HSE06 on r²SCAN geometries run on a-Ga-Zn-O (cation ratio Ga:Zn = 1:5), Zn atom (bonded to 4 O; 2.86 Å from the defect) at interstitial H (charge +1; as a hydroxyl; nearest metals Zn at 2.4 Å, Zn at 2.5 Å, Zn at 2.6 Å, Zn at 2.8 Å and Zn at 2.8 Å) (remark: such values missed their lab check; a learned potential made the glass) finished: quadrupole coupling C_Q of ⁶⁷Zn = 8.9 MHz
LAK on r²SCAN geometries run on a-In-Zn-O (cation ratio In:Zn = 1:2), Zn atom (bonded to 4 O at 1.93 to 2.04 Å), defect-free, quenched sample 7 (remark: such values missed their lab check; a learned potential made the glass) finished: quadrupole coupling C_Q of ⁶⁷Zn = -17.5 MHz
r²SCAN run on a-In-Zn-O (cation ratio In:Zn = 1:5), Zn atom (neighbours O at 1.98, 2.02, 2.04 and 2.25 Å; H at 1.85 Å; nearest metal In at 3.09 Å; 1.85 Å from the defect) at an O vacancy holding one H (charge -1; as H on metal; the missing O was bonded to 2 In and 1 Zn; nearest metals In at 1.7 Å, Zn at 1.8 Å, In at 2.6 Å, Zn at 2.8 Å and In at 3.0 Å) (remark: such values missed their lab check; a learned potential made the glass; it may ionize in a larger cell; metals trap two of the electrons, and in HSE06 such forms are almost never as stable as charge +1) finished: quadrupole coupling C_Q of ⁶⁷Zn = 9.8 MHz, field-gradient asymmetry η = 0.16
r²SCAN with semicore states run on amorphous 2:1:3 indium-gallium-zinc oxide, Zn atom (bonded to 4 O at 1.93 to 1.99 Å), defect-free, quenched sample 4 (remark: such values missed their lab check; a learned potential made the glass) finished: quadrupole coupling C_Q of ⁶⁷Zn = -10.2 MHz
LAK on r²SCAN geometries run on amorphous In-Ga-Zn oxide (In:Ga:Zn = 5:1:3), Zn atom (bonded to 4 O at 1.88 to 1.99 Å), defect-free, quenched sample 5 (remark: such values missed their lab check; a learned potential made the glass) finished: quadrupole coupling C_Q of ⁶⁷Zn = -18.9 MHz
HSE06 on r²SCAN geometries run on amorphous InGaZnO4, Zn atom (bonded to 4 O; 1.87 Å from the defect) at an O vacancy (charge +2; the missing O was bonded to 1 In, 1 Ga and 2 Zn; nearest metals Zn at 1.9 Å, Ga at 2.0 Å, Zn at 2.4 Å, In at 2.5 Å and Ga at 3.2 Å) (remark: such values missed their lab check; a learned potential made the glass) finished: quadrupole coupling C_Q of ⁶⁷Zn = 20.9 MHz
LAK on r²SCAN geometries run on a-In-Zn-O (cation ratio In:Zn = 1:1), Zn atom (bonded to 4 O; 2.72 Å from the defect) at an O vacancy with one H 3.6 Å away (charge -1; as H on metal; the missing O was bonded to 1 In and 3 Zn; the metals nearest to the vacant site are In at 2.0 Å, Zn at 2.1 Å, In at 2.4 Å, In at 2.6 Å and Zn at 3.1 Å) (remark: such values missed their lab check; a learned potential made the glass; it may ionize in a larger cell; metals trap two of the electrons, and in HSE06 such forms are almost never as stable as charge +1) finished: quadrupole coupling C_Q of ⁶⁷Zn = 19.0 MHz
r²SCAN with semicore states run on amorphous 1:1:2 indium-gallium-zinc oxide, Zn atom (bonded to 4 O at 1.90 to 2.03 Å) (the lower in coupling of 2 such), defect-free, quenched sample 8 (remark: such values missed their lab check; a learned potential made the glass) finished: quadrupole coupling C_Q of ⁶⁷Zn = -22.3 MHz
r²SCAN run on amorphous 1:3:6 indium-gallium-zinc oxide, Zn atom (neighbours O at 1.93, 2.00 and 2.01 Å; H at 1.64 Å; nearest metal Zn at 2.93 Å; 1.64 Å from the defect) at an O vacancy holding one H (charge +1; as H on metal; the missing O was bonded to 4 Zn; nearest metals Zn at 1.8 Å, Zn at 2.1 Å, Zn at 2.7 Å, Zn at 2.8 Å and Ga at 3.5 Å) (remark: such values missed their lab check; a learned potential made the glass) finished: quadrupole coupling C_Q of ⁶⁷Zn = -13.2 MHz, field-gradient asymmetry η = 0.33
LAK on r²SCAN geometries run on a-In-Zn-O (cation ratio In:Zn = 2:1), Zn atom (bonded to 4 O; 3.83 Å from the defect) at an O vacancy with one H 2.7 Å away (charge -1; as H on metal; the missing O was bonded to 3 In and 1 Zn; the metals nearest to the vacant site are In at 1.5 Å, In at 2.1 Å, Zn at 2.2 Å, In at 2.4 Å and In at 3.7 Å) (remark: such values missed their lab check; a learned potential made the glass; it may ionize in a larger cell; metals trap two of the electrons, and in HSE06 such forms are almost never as stable as charge +1) finished: quadrupole coupling C_Q of ⁶⁷Zn = 10.7 MHz
r²SCAN run on a-In-Zn-O (cation ratio In:Zn = 1:3), Zn atom (bonded to 4 O; 2.78 Å from the defect) at an O vacancy (charge +2; the missing O was bonded to 1 In and 3 Zn; nearest metals Zn at 2.1 Å, Zn at 2.1 Å, In at 2.5 Å, Zn at 2.8 Å and In at 3.3 Å) (remark: such values missed their lab check; a learned potential made the glass) finished: quadrupole coupling C_Q of ⁶⁷Zn = 33.3 MHz, field-gradient asymmetry η = 0.73
LAK on r²SCAN geometries run on a-Ga-Zn-O (cation ratio Ga:Zn = 1:2), Zn atom (bonded to 4 O at 1.93 to 2.09 Å), defect-free, quenched sample 6 (remark: such values missed their lab check; a learned potential made the glass; the sign means little, as η is near 1) finished: quadrupole coupling C_Q of ⁶⁷Zn = 16.0 MHz
r²SCAN run on amorphous 1:2:1 indium-gallium-zinc oxide, Zn atom (bonded to 5 O; 3.04 Å from the defect) at an O vacancy holding one H (charge +1; as H on metal; the missing O was bonded to 1 In, 1 Ga and 1 Zn; nearest metals Ga at 1.8 Å, Zn at 2.3 Å, In at 2.6 Å, Ga at 3.2 Å and Zn at 3.3 Å) (remark: such values missed their lab check; a learned potential made the glass) finished: quadrupole coupling C_Q of ⁶⁷Zn = 21.3 MHz, field-gradient asymmetry η = 0.59
r²SCAN run on amorphous Ga-Zn oxide (Ga:Zn = 2:1), Zn atom (bonded to 4 O; 3.41 Å from the defect) at an O vacancy with one H 3.0 Å away (charge -1; as H on metal; the missing O was bonded to 2 Ga and 2 Zn; the metals nearest to the vacant site are Ga at 1.1 Å, Ga at 1.7 Å, Zn at 2.5 Å, Ga at 3.2 Å and Zn at 3.4 Å) (remark: such values missed their lab check; a learned potential made the glass; metals trap two of the electrons; includes a lasting rearrangement of the glass) finished: quadrupole coupling C_Q of ⁶⁷Zn = -29.9 MHz, field-gradient asymmetry η = 0.36
r²SCAN with semicore states run on amorphous 5:1:6 indium-gallium-zinc oxide, Zn atom (bonded to 5 O at 1.96 to 2.26 Å), defect-free, quenched sample 5 (remark: such values missed their lab check; a learned potential made the glass) finished: quadrupole coupling C_Q of ⁶⁷Zn = -23.2 MHz
LAK on r²SCAN geometries run on amorphous 2:3:1 indium-gallium-zinc oxide, Zn atom (bonded to 5 O; 2.01 Å from the defect) at an O vacancy (charge +2; the missing O was bonded to 2 In, 1 Ga and 1 Zn; nearest metals In at 2.0 Å, Zn at 2.0 Å, In at 2.4 Å, Ga at 2.6 Å and Ga at 3.6 Å) (remark: such values missed their lab check; a learned potential made the glass) finished: quadrupole coupling C_Q of ⁶⁷Zn = -16.9 MHz